Computed values

* otherwise Cl-passivated Si(001)-(2 × 1) surface, reaction SiH3CH3(g) → SiH3* + CH3* (dissociative adsorption) at the two atoms of one dimer (bare Si and bare Si), cell area 2.36 nm²: HSE06-D3(BJ)//r2SCAN+rVV10 (remark: not checked against measurements) E_ads before reaction (negative = bound) -0.85 eV, energy of reaction from isolated reactants to product -2.66 eV
* a-SiO2 surface with OH coverage of 4.1 nm⁻², etch step (*O)SiF3 + H2(g) → *OH + SiHF3(g) (H2 breaking the last Si-O back bond; once the site has reacted with 2 HF), scission of the 1.60 Å bond at the Si with starting bonds Si-F 1.56, 1.57, 1.57 Å and Si-O 1.60 Å, in-plane cell area 1.45 nm²: r2SCAN+rVV10 (remark: not checked against measurements; one patch of a glass that a learned potential made; one site of one small amorphous model; the surface is metastable, as it has a lower form) E_ads of the reactant (negative if bound) -0.08 eV, reaction energy from separated reactants to separated products 1.35 eV, ΔE_rxn (separated reactants → separated products, best site found) 1.16 eV, energy change on forming the adsorbed products from the separated reactants 0.89 eV